DFT results

HSE06 (partly with r2SCAN force constants) + T-matrix and Boltzmann transport run on monoclinic gallium(III) oxide, arsenic-for-gallium substitution, octahedral Ga site, charge +2, no free-carrier scattering, 1e20 defects/cm³, axes b < c < a (remark: the same calculation in r2SCAN missed its lab check on dopants that give free carriers; the defect's scattering is probably a little low) finished: lattice thermal conductivity at 300 K (along a) = 11.5 W/(m K), lattice thermal conductivity at 300 K (along b) = 18.1 W/(m K), lattice thermal conductivity at 300 K (perpendicular to a and b) = 15.5 W/(m K)
PBEsol (partly with r2SCAN force constants) + T-matrix and Boltzmann transport run on 4H-SiC (space group P63mc), vacancy on C's site, 4H polytype, hexagonal (h) C site, charge +2, no free-carrier scattering, averaged over directions (remark: the same calculation in r2SCAN missed its lab check on dopants that give free carriers; the defect's scattering is probably a little low; rough, as it's largely extrapolated to long waves; from a small supercell, whose images affect the defect strongly; a lower structure may have been missed; this charge state may not be the stable one) finished: lattice thermal conductivity at 300 K (1e21 defects/cm³) = 67.0 W/(m K)
PBEsol (partly with r2SCAN force constants) + T-matrix and Boltzmann transport run on aluminum nitride (AlN), interstitial hydrogen atom, charge +1, no free-carrier scattering, 1e20 defects/cm³ (remark: the same calculation in r2SCAN missed its lab check on dopants that give free carriers; the defect's scattering is probably a little low; rough, as an atom is too loosely held to be harmonic) finished: lattice thermal conductivity at 300 K (perpendicular to c) = 118 W/(m K), lattice thermal conductivity at 300 K (along c) = 102 W/(m K)
PBEsol (partly with r2SCAN force constants) + T-matrix and Boltzmann transport run on beta-Si3N4 (space group P63/m), Sc on Si's site, charge -1, no free-carrier scattering, averaged over directions (remark: the same calculation in r2SCAN missed its lab check on dopants that give free carriers; the defect's scattering is probably a little low; rough, as it's largely extrapolated to long waves; this method makes the pure crystal's conductivity far too high) finished: lattice thermal conductivity at 300 K (1e21 defects/cm³) = 25.2 W/(m K)